Calculated properties

| Compound | Symmetry | System | Functional | Phonon thermal conductivity κph in the direction where it is highest, from the Boltzmann equation with r2SCAN at 400 K [W m⁻¹ K⁻¹] | Tr(κL)/3 of the isotopically pure material at 400 K (BTE, r2SCAN functional) [W m⁻¹ K⁻¹] | Γ_4ph/Γ_total of heat-carrying phonons at 400 K (r2SCAN, BTE) [%] | MFP below which phonons contribute 50% of κ_lat at 400 K (r²SCAN, BTE) [nm] | Phononic thermal conductivity κph parallel to the crystallographic a axis at 400 K from the BTE at the r2SCAN level [W m⁻¹ K⁻¹] | Lattice thermal conductivity along the b axis at 400 K (BTE, r2SCAN) [W m⁻¹ K⁻¹] |
|---|---|---|---|---|---|---|---|---|---|
| MoB₂S₄ | R3m | temperature: 400, grain: 100 | r2SCAN+rVV10 | 92.90 | 69.31 | 3.0 | 112.8 | 92.90 | 92.90 |